Calculated properties

Compound  Space group  System  Theory  Remark  Result
gaseous AsMe  -  name: methylarsenic  ωB97M-V//ωB97X-D3(BJ)  -  As 4p character of the excess-electron orbital in the relaxed anion 95 %; rms radius of the anion orbital holding the extra electron after geometry relaxation 1.9 angstrom
an adlayer of BH on Ni(111)  -  0.85 nm² cell  r2SCAN+rVV10//rev-vdW-DF2  not checked against measurements; lies above a mixture of thinner and denser layers in rev-vdW-DF2  E_form per adsorbate (mean, 16.5 nm⁻², reference states BH3(g), H2(g)) -1.41 eV
the reaction BBB* → B2* + B* on Mo(110)  -  -  optB88-vdW//rev-vdW-DF2  not checked against measurements  reaction energy relative to isolated adsorbed species, without coadsorbate interactions 0.65 eV
CO on Ta-ended bare θ-TaN(0001)  -  molecularly adsorbed at 1.12 per nm²  RPBE  the surface is metastable, as it has a lower form  shortest C-Ta bond length between adsorbate and surface 2.01 angstrom
hexagonal AgLuSn  P63mc, no. 186  relaxed using the r2SCAN functional  hybrid DFT (HSE06)  -  Fermi velocity averaged over the Fermi surface 7.00 ×10⁵ m/s
CoSi2  Fm-3m  fluorite-type structure, in tension along [210], other stresses relaxed  DFT (r2SCAN)  -  true axial stress σ_t under 1% tensile strain 1.80 GPa; true axial stress σ_t under 2.5% tensile strain 4.43 GPa; true axial stress σ_t under 5% tensile strain 8.51 GPa; true axial stress σ_t under 7.5% tensile strain 12.1 GPa; true axial stress σ_t under 10% tensile strain 15.3 GPa
shorted MIM capacitor with a wurtzite AlN(0001) dielectric and Au(111) electrodes  -  8-cation-plane slab, fcc Au epitaxially strained to the slab, atomically abrupt contacts, no domain walls  PBEsol with a finer k-mesh on r2SCAN+rVV10 geometries  the same calculation in HSE06 missed its lab check; the electrode is strained by up to 6.6%  electron barrier height for polarization directed away from the interface 3.61 eV; electron injection barrier at the electrode to which the polarization points 2.55 eV; hole Schottky barrier height with polarization pointing away from the interface 0.58 eV; p-type Schottky barrier with polarisation pointing towards the interface 1.64 eV
amorphous HfO2 with 6.7 OH per nm²  -  reaction [C6H6N]* + HfI4 → I* + [C6H6N]HfI3 at a full inhibitor layer of aniline (bound by aniline + OH* → C6H6N* + H2O; 4.2 per nm²), less one molecule per cell,, 1.19 nm² cell  r2SCAN+rVV10  not checked against measurements; one patch of a glass that a learned potential made  overall reaction energy, separated reactants to separated products 0.11 eV
indium gallium oxide (amorphous, 3 In per 1 Ga)  -  Ga atom (bonded to 5 O; 3.46 Å from the defect) at interstitial H (charge -1; as H on metal; nearest metals In at 1.8 Å, In at 2.0 Å, Ga at 3.3 Å, Ga at 3.4 Å and Ga at 3.5 Å)  HSE06 on r2SCAN geometries  such values missed their lab check; a learned potential made the glass; usually not the lowest form at this charge; includes a lasting rearrangement of the glass; the sign means little, as η is near 1  ⁷¹Ga quadrupolar coupling constant C_Q -18.5 MHz
SiO2 glass  -  reaction Si-O + HF → Si-F + H-O of one molecule with one Si-O bond, attack on Si bonded to 4 O, cleaving one typical 1.63 Å bond to O that bridges 2 Si at 126°  r2SCAN on r2SCAN+rVV10 geometries  not checked against measurements; a learned potential made the glass  E(pre-reaction complex) − E(empty glass) − E(free molecule) -0.32 eV
MoF5* + H* → MoF4* + HF* on Si-terminated tetragonal MoSi2(112)  -  -  harmonic transition-state theory on rev-vdW-DF2  this method missed its lab check on barriers; only an estimate, as no saddle converged; further bonds break past the saddle  log10 of the forward rate coefficient in s⁻¹ per surface site at 200 °C, for unit coverages of the reactants -2.3; log10 of the forward rate coefficient in s⁻¹ per surface site at 300 °C, for unit coverages of the reactants 0.6; log10 of the forward rate coefficient in s⁻¹ per surface site at 400 °C, for unit coverages of the reactants 2.6; 300 °C reverse rate constant per site at unit coverages, log10(k/s⁻¹) 7.8
the gas-phase reaction Ge(OH) → Ge + OH  -  -  a collision-limit estimate on PBE0-D3(BJ)  not checked against measurements  log10(k∞,max/s⁻¹) at 200 °C -28.8; log10(k∞,max/s⁻¹) at 300 °C -21.0; log10(k∞,max/s⁻¹) at 400 °C -15.6
the aqueous cleavage of the Si-O bond of Si(OH)3-OGa(OH)2(H2O) (a cluster model of a silicate of Ga) by F⁻  -  3 further explicit waters, etchant at 1 mol/L, associative path  PBE0-D3(BJ)/SMD//B3LYP-D4  this method missed its lab check; a lower path may exist; the metal has fewer neighbors than in many solids, so may react far more easily than its film; the metal may hold too few waters; forms with a further bridge, which can be much lower, were left out  maximum Gibbs energy rise from the reactants or any minimum to a later transition state at 25 °C 75.9 kJ/mol; log10 of the per-bond transition state theory rate in s⁻¹ at 25 °C in 1 M etchant -0.5
gaseous SMe  -  name: methanethiyl radical  PBE0-D3(BJ)//ωB97X-D3(BJ)  -  adiabatic ionization energy 9.12 eV
the gas-phase ion-pair formation e⁻ + ZrCl3(NCO) → ZrCl2(NCO)⁺ + Cl⁻ + e⁻  -  -  PBE0-D3(BJ)//ωB97X-D3(BJ)  not checked against measurements  thermochemical threshold at 0 K 8.98 eV
wurtzite-structure GaN containing 16.7 at.% calcium and 16.7 at.% tin relative to total cations  -  fully relaxed, single Ga32Ca8Sn8N48 SQS  r2SCAN+rVV10  -  V per cation 25.68 Å^3; axial ratio 1.607; mean wurtzite internal parameter u 0.3806